Calculated properties

r²SCAN on HSE06 geometries gives a Mo-on-Si substitution in 4H-silicon carbide (4H polytype, charge 0, spin 1, on the quasi-cubic site of Si, about C3v symmetry, nucleus: Si with 4 C at 1.87 to 1.90 Å, 3.04 Å from the atom with the most spin, mean of 3 alike) (remark: the isotropic part lacks core polarization) a ²⁹Si a_iso of -30.4 MHz and an axial spin-dipolar term b of the ²⁹Si A-tensor (A∥ = a_iso + 2b) of -1.49 MHz.

PBEsol on HSE06 geometries predicts that the Pt–Zn complex (Pt_Si–Zn_Si) in Si (silicon) (charge -1, spin 1/2, about Cs symmetry, nucleus: Si with 3 Si at 2.33 to 2.35 Å and 1 Zn at 2.35 Å, 3.9 Å from the atom with the most spin) (remark: sensitive to the k-mesh; rough, as it's sensitive to the k-mesh; the isotropic part lacks core polarization) has a ²⁹Si a_iso of -20.4 MHz and an axial spin-dipolar term b of the ²⁹Si A-tensor (A∥ = a_iso + 2b) of -3.21 MHz.

r²SCAN on HSE06 geometries gives a Nb-on-Si substitution in β-silicon nitride (charge -1, spin 1, about Cs symmetry, nucleus: Si with 4 N at 1.67 to 1.78 Å, 2.84 Å from the atom with the most spin) (remark: the isotropic part lacks core polarization) a ²⁹Si a_iso of -18.5 MHz and an axial spin-dipolar term b of the ²⁹Si A-tensor (A∥ = a_iso + 2b) of -0.49 MHz.

DD-PBE0 on HSE06 geometries gives the S–Sn complex (S_O–Sn_Si) in alpha-quartz silica (charge -1, spin 1/2, about C1 symmetry, nucleus: Si with 4 O at 1.57 to 1.63 Å, 3.37 Å from the atom with the most spin) (remark: the isotropic part lacks core polarization) a ²⁹Si a_iso of -7.64 MHz and an axial spin-dipolar term b of the ²⁹Si A-tensor (A∥ = a_iso + 2b) of -0.46 MHz.